Within RPBE molecular dynamics, one impact of a neutral 5 eV Ar atom on (0001) surface of graphite (target at 0 K, bombarded at 60° to the normal, line of incidence 1.74 and 1.03 Å from two C atoms in the top surface plane) (remark: not checked against measurements; the slab relaxed to another structure in this functional; one trajectory, not a mean) is found to have a greatest depth of the Ar (below the host's highest atom, negative above it) of -2.30 Å and a greatest recoil energy of any of the slab's atoms of 0.14 eV.